Within r2SCAN, a (110)-oriented Cu2 Hf1 S3 surface in C2/m (10.8 Å film) is found to have a valence band maximum below the vacuum level of 5.5 eV.
Cd4Zn4Te3S5 in Cm was studied in r2SCAN, where its calculated VBM–CBM gap equals 1.1 eV.
A film with its surfaces parallel to the (110) planes of O3 Sr1 Tc1 (about 10 Å thick (on the ordered crystal's own axes), with Se for the outermost O) was studied in WC, where its CBM depth below vacuum equals 4.0 eV.
Within LDA (VWN), Sc3 Se1 in I-4 is found to have a calculated VBM–CBM gap of 0.0 eV.